First-principles data

Pd3Nb2Se8 (space group Pbam), -2.4% uniaxial strain along [100] | PBEsol (remark: doubtful) | hole mass (harmonic mean over directions) 0.701 m_e